Computed values

Compound & System & Method & Remark & log10 θ$_{eq}$ of the intact molecule at 250 °C, neglecting reactions \\
\hline
amorphous SiO$_{2}$ surface bearing 4.1 OH groups per nm² & bis(ethylcyclopentadienyl)ruthenium adsorbed on a full inhibitor layer of (dimethylamino)trimethylsilane (bound by SiMe3(NMe2) + H* → SiC3H9* + C2H7N; 2.8 per nm²), 1.45 nm² periodic slab, gas held at 10 Pa & transition-state theory on ωB97M-V//r2SCAN+rVV10 & not checked against measurements; one patch of a glass that a learned potential made; the slab has a lower form; with estimated vibrations & -7.7 \\